DFT results

a free-standing (100) film of 6 cation layers cut from polar orthorhombic (Pca21) ZrO2, polar axis c, 1×2 cell, bare, doped with 1 Zn for Zr and 1 O vacancy per 51 Å² cell, dopants in the middle layers | one-shot HSE06 on r²SCAN+rVV10 orbitals and geometries (remark: not checked against measurements; the doped film is only metastable; includes a rearrangement of a face) | incorporation energy of Zn from wurtzite ZnO, with monoclinic ZrO2 as by-product: 1.612 eV per Zn